{"compound": "Nb₃W", "space_group": "Cmme, orthorhombic", "method": "r²SCAN, harmonic", "lowest zone-centre optical mode frequency calculated with r2SCAN (negative if imaginary) [1/cm]": 36, "max. phonon frequency at q = 0 (r2SCAN, without NAC) [1/cm]": 212, "lowest cell-doubling phonon frequency (r2SCAN, negative if imaginary) [1/cm]": 13, "r2SCAN most negative phonon frequency (0 if no imaginary modes) [1/cm]": 0, "maximum phonon energy ħω_max (r²SCAN) [1/cm]": 252, "phonon DOS centroid (r2SCAN) [1/cm]": 159}
{"compound": "SrZn4Ge", "space_group": "P-6m2", "system": "(20-21) surface", "method": "r²SCAN", "surface energy γ [J m-2]": 0.7}
{"compound": "BaMg₃Zn₂(112̄1)", "space_group": "P6/mmm, hexagonal", "method": "r²SCAN", "workfunction [eV]": 3.0}
{"compound": "SnGeSi₂", "space_group": "I4̄2d, tetragonal", "method": "MPB, on r²SCAN with the gap of HSE06", "remark": "the shortest wavelength that was tried", "shortest anomalous-dispersion wavelength λ_min of a waveguide [nm]": 1314}
{"compound": "La14Ti12O45", "space_group": "P-3", "method": "r²SCANh", "optical dielectric constant": 5.23, "frequency of the lowest Γ-point optical mode [1/cm]": -79, "highest zone-centre phonon wavenumber with the longitudinal-optical (LO) correction [1/cm]": 827}
{"compound": "SrPbTi₂S₆", "space_group": "P2₁/m, monoclinic", "method": "r²SCAN", "ΔEf [eV atom⁻¹]": -1.5}
{"compound": "Rb2MgGeTe4", "space_group": "C2", "method": "r²SCAN+rVV10", "ρ_calc [g cm⁻³]": 4.21, "energy above the convex hull of competing phases [meV per atom]": 37, "crystal binding energy relative to isolated atoms [eV atom⁻¹]": 3.02}
{"compound": "LuMoO₄", "space_group": "C2/c, monoclinic", "system": "temperature: 300", "method": "Boltzmann equation in r²SCAN+U", "remark": "without scattering by spins", "average κ_lat (r2SCAN+U, 300 K) [W/(m·K)]": 5.93, "κ_lat along the lowest-conductivity axis (T = 300 K, BTE, r²SCAN+U) [W/(m·K)]": 4.82, "κL,max/κL,min at room temperature from the r²SCAN+U phonon BTE": 1.36}
{"compound": "TlF₃", "space_group": "R3̄c, rhombohedral", "experimental value": "TlF3 (Pnma): density = 8.65 g/cm³ (298 K)", "method": "r²SCAN", "ρ_calc [g cm⁻³]": 6.92, "energy above the convex hull of competing phases [meV per atom]": 37, "crystal binding energy relative to isolated atoms [eV atom⁻¹]": 3.12}
{"compound": "Er₂W₃O₁₂", "space_group": "Ia3̄d, cubic", "method": "PBE0", "remark": "4f moments left out", "magnetic moment per atom [μB/atom]": 0.0}
{"compound": "Si15C16P", "space_group": "I-43m", "method": "r²SCAN", "bulk modulus B0 [GPa]": 229}
{"compound": "NOF", "space_group": "Pnma, orthorhombic", "method": "r²SCAN+rVV10", "elastic shear modulus [GPa]": 7, "E-modulus [GPa]": 16}